Relaxed structures from a DFT study of these cases, among others:
- a bilayer of GaSe-type Ga2SeTe (Se-Ga-Ga-Te from the bottom) in AbbA BccB stacking; sites lettered from the bottom, anions in capitals
- a bilayer of GaSe-type Ga2SeTe (Se-Ga-Ga-Te from the bottom) in AbbA CaaC stacking; sites lettered from the bottom, anions in capitals
- a bilayer of GaSe-type Ga2SeTe (Se-Ga-Ga-Te from the bottom) midway between AbbA BccB and AbbA CaaC stacking; sites lettered from the bottom, anions in capitals
- a bilayer of GaSe-type Ga2SeTe (Se-Ga-Ga-Te from the bottom) in AbbA AbbA stacking; sites lettered from the bottom, anions in capitals
- a bilayer of GaSe-type Ga2SeTe (Se-Ga-Ga-Te from the bottom) sliding from AbbA BccB to AbbA CaaC stacking; sites lettered from the bottom, anions in capitals
- a bilayer of GaSe-type Ga2SeTe (Se-Ga-Ga-Te from the bottom) with its upper layer shifted 1/6 of the cell's long diagonal from AbbA AbbA stacking; sites lettered from the bottom, anions in capitals
- a bilayer of GaSe-type Ga2SeTe (Se-Ga-Ga-Te from the bottom) with its upper layer shifted 5/12 of the cell's long diagonal from AbbA AbbA stacking; sites lettered from the bottom, anions in capitals
- a bilayer of GaSe-type Ga2SeTe (Se-Ga-Ga-Te from the bottom) with its upper layer shifted 7/12 of the cell's long diagonal from AbbA AbbA stacking; sites lettered from the bottom, anions in capitals

They can include metastable forms, forms that only their symmetry keeps from distorting, and reference structures, such as a clean host or a free molecule. Many lattices were held, and may come from another functional.

A free-standing sheet (4 Ga, 2 Se and 2 Te atoms), relaxed in r2SCAN+rVV10:
8
Lattice="3.39 -1.9572 0 3.39 1.9572 0 0 0 27" pbc="T T F"
Se 0 0 6.581
Ga 2.26 0 7.671
Ga 2.26 0 10.101
Te 0 0 11.432
Se 0 0 15.569
Ga 2.26 0 16.661
Ga 2.26 0 19.09
Te 0 0 20.419

A free-standing sheet (4 Ga, 2 Se and 2 Te atoms), relaxed in r2SCAN+rVV10 with the layers' lateral shift held:
8
Lattice="3.39 -1.9572 0 3.39 1.9572 0 0 0 27" pbc="T T F"
Se 0.015 0 6.74
Ga 2.275 0 7.83
Ga 2.247 0 10.259
Te 6.763 0 11.59
Se 1.147 0 15.411
Ga 3.402 0 16.502
Ga 3.375 0 18.931
Te 1.116 0 20.26

A free-standing sheet (4 Ga, 2 Se and 2 Te atoms), relaxed in r2SCAN+rVV10:
8
Lattice="3.39 -1.9572 0 3.39 1.9572 0 0 0 27" pbc="T T F"
Se 0 0 6.951
Ga 2.26 0 8.041
Ga 2.26 0 10.47
Te 0 0 11.801
Se 2.26 0 15.2
Ga 4.52 0 16.291
Ga 4.52 0 18.72
Te 2.26 0 20.049

A free-standing sheet (4 Ga, 2 Se and 2 Te atoms), relaxed in r2SCAN+rVV10 with the layers' lateral shift held:
8
Lattice="3.39 -1.9572 0 3.39 1.9572 0 0 0 27" pbc="T T F"
Se 6.77 0 6.913
Ga 2.249 0 8.002
Ga 2.27 0 10.432
Te 0.011 0 11.761
Se 2.817 0 15.239
Ga 5.082 0 16.33
Ga 5.091 0 18.759
Te 2.83 0 20.088

A free-standing sheet (4 Ga, 2 Se and 2 Te atoms), relaxed in r2SCAN+rVV10 with the layers' lateral shift held:
8
Lattice="3.39 -1.9572 0 3.39 1.9572 0 0 0 27" pbc="T T F"
Se 6.776 0 6.877
Ga 2.255 0 7.967
Ga 2.265 0 10.396
Te 0.003 0 11.726
Se 3.393 0 15.274
Ga 5.657 0 16.365
Ga 5.645 0 18.794
Te 3.385 0 20.123

A free-standing sheet (4 Ga, 2 Se and 2 Te atoms), relaxed in r2SCAN+rVV10 with the layers' lateral shift held:
8
Lattice="3.39 -1.9572 0 3.39 1.9572 0 0 0 27" pbc="T T F"
Se 0.005 0 6.896
Ga 2.266 0 7.985
Ga 2.256 0 10.415
Te 6.773 0 11.744
Se 3.964 0 15.256
Ga 6.225 0 16.347
Ga 6.205 0 18.776
Te 3.946 0 20.105

A free-standing sheet (4 Ga, 2 Se and 2 Te atoms), relaxed in r2SCAN+rVV10:
8
Lattice="3.39 -1.9572 0 3.39 1.9572 0 0 0 27" pbc="T T F"
Se 0 0 6.928
Ga 2.26 0 8.017
Ga 2.26 0 10.447
Te 0 0 11.775
Se 4.52 0 15.224
Ga 0 0 16.315
Ga 0 0 18.744
Te 4.52 0 20.073

A free-standing sheet (4 Ga, 2 Se and 2 Te atoms), relaxed in r2SCAN+rVV10 with the layers' lateral shift held:
8
Lattice="3.39 -1.9572 0 3.39 1.9572 0 0 0 27" pbc="T T F"
Se 6.766 0 6.737
Ga 2.245 0 7.827
Ga 2.272 0 10.256
Te 0.017 0 11.587
Se 5.633 0 15.414
Ga 1.116 0 16.505
Ga 1.146 0 18.934
Te 5.666 0 20.263

A free-standing sheet (4 Ga, 2 Se and 2 Te atoms), relaxed in rev-vdW-DF2:
8
Lattice="3.4169 -1.9727 0 3.4169 1.9727 0 0 0 28" pbc="T T F"
Se 0 0 7.075
Ga 2.278 0 8.186
Ga 2.278 0 10.636
Te 0 0 11.987
Se 0 0 16.014
Ga 2.278 0 17.128
Ga 2.278 0 19.578
Te 0 0 20.925

A free-standing sheet (4 Ga, 2 Se and 2 Te atoms), relaxed in rev-vdW-DF2 with the layers' lateral shift held:
8
Lattice="3.4169 -1.9727 0 3.4169 1.9727 0 0 0 28" pbc="T T F"
Se 0.014 0 7.225
Ga 2.292 0 8.335
Ga 2.266 0 10.786
Te 6.817 0 12.136
Se 1.154 0 15.864
Ga 3.426 0 16.978
Ga 3.405 0 19.428
Te 1.126 0 20.776

A free-standing sheet (4 Ga, 2 Se and 2 Te atoms), relaxed in rev-vdW-DF2:
8
Lattice="3.4169 -1.9727 0 3.4169 1.9727 0 0 0 28" pbc="T T F"
Se 0 0 7.449
Ga 2.278 0 8.559
Ga 2.278 0 11.01
Te 0 0 12.36
Se 2.278 0 15.64
Ga 4.556 0 16.755
Ga 4.556 0 19.205
Te 2.278 0 20.553

A free-standing sheet (4 Ga, 2 Se and 2 Te atoms), relaxed in rev-vdW-DF2 with the layers' lateral shift held:
8
Lattice="3.4169 -1.9727 0 3.4169 1.9727 0 0 0 28" pbc="T T F"
Se 6.825 0 7.408
Ga 2.269 0 8.518
Ga 2.286 0 10.968
Te 0.009 0 12.318
Se 2.84 0 15.681
Ga 5.124 0 16.796
Ga 5.129 0 19.246
Te 2.852 0 20.594

A free-standing sheet (4 Ga, 2 Se and 2 Te atoms), relaxed in rev-vdW-DF2 with the layers' lateral shift held:
8
Lattice="3.4169 -1.9727 0 3.4169 1.9727 0 0 0 28" pbc="T T F"
Se 6.831 0 7.37
Ga 2.275 0 8.48
Ga 2.282 0 10.931
Te 0.002 0 12.28
Se 3.418 0 15.719
Ga 5.7 0 16.834
Ga 5.692 0 19.284
Te 3.414 0 20.632

A free-standing sheet (4 Ga, 2 Se and 2 Te atoms), relaxed in rev-vdW-DF2 with the layers' lateral shift held:
8
Lattice="3.4169 -1.9727 0 3.4169 1.9727 0 0 0 28" pbc="T T F"
Se 0.004 0 7.389
Ga 2.282 0 8.499
Ga 2.276 0 10.95
Te 6.828 0 12.298
Se 3.994 0 15.7
Ga 6.272 0 16.815
Ga 6.256 0 19.266
Te 3.978 0 20.613

A free-standing sheet (4 Ga, 2 Se and 2 Te atoms), relaxed in rev-vdW-DF2:
8
Lattice="3.4169 -1.9727 0 3.4169 1.9727 0 0 0 28" pbc="T T F"
Se 0 0 7.424
Ga 2.278 0 8.534
Ga 2.278 0 10.985
Te 0 0 12.332
Se 4.556 0 15.665
Ga 0 0 16.78
Ga 0 0 19.231
Te 4.556 0 20.578

A free-standing sheet (4 Ga, 2 Se and 2 Te atoms), relaxed in rev-vdW-DF2 with the layers' lateral shift held:
8
Lattice="3.4169 -1.9727 0 3.4169 1.9727 0 0 0 28" pbc="T T F"
Se 6.821 0 7.222
Ga 2.266 0 8.333
Ga 2.287 0 10.783
Te 0.015 0 12.133
Se 5.679 0 15.866
Ga 1.127 0 16.981
Ga 1.153 0 19.431
Te 5.709 0 20.778

A free-standing sheet (4 Ga, 2 Se and 2 Te atoms), relaxed in optB86b-vdW:
8
Lattice="3.4078 -1.9675 0 3.4078 1.9675 0 0 0 28" pbc="T T F"
Se 0 0 7.081
Ga 2.272 0 8.194
Ga 2.272 0 10.64
Te 0 0 11.993
Se 0 0 16.007
Ga 2.272 0 17.124
Ga 2.272 0 19.569
Te 0 0 20.919

A free-standing sheet (4 Ga, 2 Se and 2 Te atoms), relaxed in optB86b-vdW with the layers' lateral shift held:
8
Lattice="3.4078 -1.9675 0 3.4078 1.9675 0 0 0 28" pbc="T T F"
Se 0.015 0 7.229
Ga 2.287 0 8.342
Ga 2.259 0 10.788
Te 6.798 0 12.141
Se 1.152 0 15.86
Ga 3.418 0 16.977
Ga 3.395 0 19.422
Te 1.122 0 20.772

A free-standing sheet (4 Ga, 2 Se and 2 Te atoms), relaxed in optB86b-vdW:
8
Lattice="3.4078 -1.9675 0 3.4078 1.9675 0 0 0 28" pbc="T T F"
Se 0 0 7.449
Ga 2.272 0 8.562
Ga 2.272 0 11.008
Te 0 0 12.36
Se 2.272 0 15.639
Ga 4.544 0 16.756
Ga 4.544 0 19.202
Te 2.272 0 20.552

A free-standing sheet (4 Ga, 2 Se and 2 Te atoms), relaxed in optB86b-vdW with the layers' lateral shift held:
8
Lattice="3.4078 -1.9675 0 3.4078 1.9675 0 0 0 28" pbc="T T F"
Se 6.807 0 7.409
Ga 2.263 0 8.521
Ga 2.28 0 10.967
Te 0.009 0 12.319
Se 2.832 0 15.68
Ga 5.11 0 16.797
Ga 5.116 0 19.243
Te 2.844 0 20.593

A free-standing sheet (4 Ga, 2 Se and 2 Te atoms), relaxed in optB86b-vdW with the layers' lateral shift held:
8
Lattice="3.4078 -1.9675 0 3.4078 1.9675 0 0 0 28" pbc="T T F"
Se 6.813 0 7.372
Ga 2.269 0 8.485
Ga 2.276 0 10.931
Te 0.002 0 12.282
Se 3.409 0 15.717
Ga 5.685 0 16.834
Ga 5.677 0 19.279
Te 3.405 0 20.629

A free-standing sheet (4 Ga, 2 Se and 2 Te atoms), relaxed in optB86b-vdW with the layers' lateral shift held:
8
Lattice="3.4078 -1.9675 0 3.4078 1.9675 0 0 0 28" pbc="T T F"
Se 0.004 0 7.391
Ga 2.276 0 8.504
Ga 2.27 0 10.95
Te 6.81 0 12.301
Se 3.984 0 15.697
Ga 6.256 0 16.815
Ga 6.24 0 19.26
Te 3.968 0 20.61

A free-standing sheet (4 Ga, 2 Se and 2 Te atoms), relaxed in optB86b-vdW:
8
Lattice="3.4078 -1.9675 0 3.4078 1.9675 0 0 0 28" pbc="T T F"
Se 0 0 7.426
Ga 2.272 0 8.539
Ga 2.272 0 10.985
Te 0 0 12.334
Se 4.544 0 15.663
Ga 0 0 16.781
Ga 0 0 19.226
Te 4.544 0 20.576

A free-standing sheet (4 Ga, 2 Se and 2 Te atoms), relaxed in optB86b-vdW with the layers' lateral shift held:
8
Lattice="3.4078 -1.9675 0 3.4078 1.9675 0 0 0 28" pbc="T T F"
Se 6.802 0 7.225
Ga 2.259 0 8.338
Ga 2.282 0 10.784
Te 0.016 0 12.136
Se 5.663 0 15.863
Ga 1.123 0 16.981
Ga 1.15 0 19.425
Te 5.695 0 20.775

A free-standing sheet (4 Ga, 2 Se and 2 Te atoms), relaxed in LDA:
8
Lattice="3.3475 -1.9327 0 3.3475 1.9327 0 0 0 27" pbc="T T F"
Se 0 0 6.677
Ga 2.232 0 7.77
Ga 2.232 0 10.171
Te 0 0 11.505
Se 0 0 15.495
Ga 2.232 0 16.593
Ga 2.232 0 18.993
Te 0 0 20.323

A free-standing sheet (4 Ga, 2 Se and 2 Te atoms), relaxed in LDA with the layers' lateral shift held:
8
Lattice="3.3475 -1.9327 0 3.3475 1.9327 0 0 0 27" pbc="T T F"
Se 0.011 0 6.838
Ga 2.242 0 7.93
Ga 2.223 0 10.332
Te 6.682 0 11.665
Se 1.127 0 15.334
Ga 3.353 0 16.432
Ga 3.339 0 18.833
Te 1.107 0 20.163

A free-standing sheet (4 Ga, 2 Se and 2 Te atoms), relaxed in LDA:
8
Lattice="3.3475 -1.9327 0 3.3475 1.9327 0 0 0 27" pbc="T T F"
Se 0 0 7.096
Ga 2.232 0 8.188
Ga 2.232 0 10.59
Te 0 0 11.924
Se 2.232 0 15.074
Ga 4.463 0 16.174
Ga 4.463 0 18.575
Te 2.232 0 19.906

A free-standing sheet (4 Ga, 2 Se and 2 Te atoms), relaxed in LDA with the layers' lateral shift held:
8
Lattice="3.3475 -1.9327 0 3.3475 1.9327 0 0 0 27" pbc="T T F"
Se 6.686 0 7.05
Ga 2.222 0 8.142
Ga 2.24 0 10.543
Te 0.01 0 11.877
Se 2.783 0 15.121
Ga 5.021 0 16.221
Ga 5.025 0 18.622
Te 2.793 0 19.952

A free-standing sheet (4 Ga, 2 Se and 2 Te atoms), relaxed in LDA with the layers' lateral shift held:
8
Lattice="3.3475 -1.9327 0 3.3475 1.9327 0 0 0 27" pbc="T T F"
Se 6.692 0 7.005
Ga 2.228 0 8.098
Ga 2.236 0 10.499
Te 0.002 0 11.832
Se 3.349 0 15.166
Ga 5.585 0 16.265
Ga 5.575 0 18.666
Te 3.344 0 19.997

A free-standing sheet (4 Ga, 2 Se and 2 Te atoms), relaxed in LDA with the layers' lateral shift held:
8
Lattice="3.3475 -1.9327 0 3.3475 1.9327 0 0 0 27" pbc="T T F"
Se 0.003 0 7.026
Ga 2.235 0 8.119
Ga 2.23 0 10.52
Te 6.69 0 11.853
Se 3.913 0 15.145
Ga 6.146 0 16.244
Ga 6.129 0 18.645
Te 3.897 0 19.976

A free-standing sheet (4 Ga, 2 Se and 2 Te atoms), relaxed in LDA:
8
Lattice="3.3475 -1.9327 0 3.3475 1.9327 0 0 0 27" pbc="T T F"
Se 0 0 7.067
Ga 2.232 0 8.16
Ga 2.232 0 10.561
Te 0 0 11.892
Se 4.463 0 15.104
Ga 0 0 16.203
Ga 0 0 18.604
Te 4.463 0 19.935

A free-standing sheet (4 Ga, 2 Se and 2 Te atoms), relaxed in LDA with the layers' lateral shift held:
8
Lattice="3.3475 -1.9327 0 3.3475 1.9327 0 0 0 27" pbc="T T F"
Se 6.686 0 6.832
Ga 2.223 0 7.925
Ga 2.238 0 10.326
Te 0.011 0 11.66
Se 5.567 0 15.34
Ga 1.107 0 16.438
Ga 1.126 0 18.838
Te 5.59 0 20.169

A free-standing sheet (4 Ga, 2 Se and 2 Te atoms), relaxed in r2SCAN+rVV10 with the layers' lateral shift held:
8
Lattice="3.39 -1.9572 0 3.39 1.9572 0 0 0 27" pbc="T T F"
Se 3.389 1.94 6.815
Ga 2.259 -0.018 7.905
Ga 2.262 0.015 10.334
Te 3.39 -1.937 11.665
Se 3.392 0.474 15.336
Ga 5.654 0.481 16.427
Ga 5.647 0.501 18.856
Te 3.387 0.501 20.185
